{"formula": "Si0.5Ge0.5(100)-(2×1), with one H on each dimer atom, then modified (added HCl: 3.3 per nm²)", "case": "recoil ejection of GeHSiCl3 from the surface, kick along the outward normal to the group GeHSiCl3 as a whole, which has 1 Ge-Ge and 1 Ge-Si bonds to the surface and whose Ge lies 3.46 Å below the highest atom, 1.22 nm² cell at 0 K", "xc": "r²SCAN", "remark": "Bader's method divides the host's own bonds unreliably", "Bader charge of the kicked Ge (before the kick) [e]": 0.15, "mean Bader charge of the Ge bonded to it (before the kick) [e]": -0.12, "mean Bader charge of the Si bonded to it (before the kick) [e]": 0.11}